According to EAM (force field), a Ru(0001) slab (slab thickness = 10.7 Å) has a surface energy of 3.03 J m⁻². At the SevenNet-l3i5 (machine-learned potential) level, a MoGe2(001) slab in Pnma (slab thickness = 12.8 Å) shows a surface energy of 1.84 J m⁻². According to DFT (PBEsol), a rutile SnO2(100) slab in P4_2/mnm (slab thickness = 7.2 Å) has a surface energy of 1.29 J m⁻². According to MACE-MPA-0 (machine-learned potential), the (111) surface of Ni in Fm-3m (6.0 Å film) has a surface energy of 2.38 J m⁻². In experiments on Ni (Fm-3m), the mean surface energy is 2.28 J/m². According to DFT (PBEsol), a fcc Co(001) slab (slab thickness = 10.4 Å) has a surface energy of 2.94 J m⁻². Experimentally, Co (Fm-3m) has a mean surface energy of 1.95 J/m² (solid at melting point). According to Vashishta (force field), an α-quartz SiO2(0001) slab in P3_221 (slab thickness = 18.4 Å) has a surface energy of 0.35 J m⁻². In experiments on SiO2 (quartz, P3121), the mean surface energy is 0.78 J/m² (powder). At the optB88-vdW level, an In3PAs2(11-20) slab in P3m1 (slab thickness = 8.5 Å) (remark: doubtful: it includes the strain energy of another functional's geometry) shows a surface energy of 0.62 J m⁻². At the PBE+D3 level, a SnMg2O4(100) slab in Pbam (slab thickness = 7.8 Å) (remark: doubtful: it includes the strain energy of another functional's geometry) shows a surface energy of 1.84 J m⁻². According to PET-MAD-S 1.6 (machine-learned potential), a tetragonal InTlTe2(100) slab (slab thickness = 12.6 Å) has a surface energy of 0.17 J m⁻². According to DFT (PBE), the (110) surface of TaTiC2 in P4/mmm (6.6 Å film) has a surface energy of 1.52 J m⁻². At the DFT (PBE) level, an Au3Ti(100) slab in I4/mmm (slab thickness = 8.5 Å) shows a surface energy of 1.15 J m⁻². According to DFT (PBEsol), an AlAu(010) slab in P2_1/m (slab thickness = 7.0 Å) (remark: doubtful: it includes the strain energy of another functional's geometry) has a surface energy of 1.18 J m⁻². At the vdW-DF-C09 level, the (111) surface of L12 Ni3Fe in Pm-3m (8.2 Å film) (remark: doubtful: it includes the strain energy of another functional's geometry) shows a surface energy of 2.81 J m⁻². At the DFT (PBE) level, an Al3CuHf2(010) slab in Cm (slab thickness = 8.6 Å) (remark: doubtful: it includes the strain energy of another functional's geometry) shows a surface energy of 1.67 J m⁻². According to LAK, an orthorhombic Ag2SO4(001) slab in Fddd (slab thickness = 15.3 Å) (remark: doubtful: it includes the strain energy of another functional's geometry) has a surface energy of 0.56 J m⁻². At the DFT (PBEsol) level, an Al2NiPt(110) slab in P4/mmm (slab thickness = 4.2 Å) shows a surface energy of 1.55 J m⁻². According to DFT-LDA, an ordered In0.5Al0.5As0.5Sb0.5(11-20) slab in R3m (slab thickness = 6.4 Å) (remark: doubtful: it includes the strain energy of another functional's geometry) has a surface energy of 0.60 J m⁻². According to r2SCAN meta-GGA, an Al3CoTaTi(010) slab in Amm2 (slab thickness = 3.7 Å) has a surface energy of 2.04 J m⁻². At the PET-MAD-S 1.6 (machine-learned potential) level, a PbCl2-type CaF2(001) slab (slab thickness = 3.5 Å) shows a surface energy of 0.44 J m⁻². In the lab, CaF2 (Fm-3m) shows a surface energy of 0.45 J/m² (experimental). According to DFT (PBEsol), a Ru3Re(0001) slab in P6_3/mmc (slab thickness = 4.3 Å) has a surface energy of 2.96 J m⁻². According to DFT-LDA, a VBC(11-20) slab in P-6m2 (slab thickness = 5.5 Å) has a surface energy of 2.14 J m⁻². According to DFT-LDA, a Co2Fe(001) slab in I4/mmm (slab thickness = 15.9 Å) (remark: doubtful: it includes the strain energy of another functional's geometry) has a surface energy of 3.34 J m⁻². At the SevenNet-0 (machine-learned potential) level, a beta-Sn(110) slab (slab thickness = 4.1 Å) shows a surface energy of 0.30 J m⁻². In the lab, Sn (I41/amd) shows a mean surface energy of 0.685 J/m² (in Sn vapour, wire stretching). According to DFT-LDA, a WGeSi(100) slab in I4mm (slab thickness = 8.1 Å) (remark: doubtful: it includes the strain energy of another functional's geometry) has a surface energy of 2.63 J m⁻².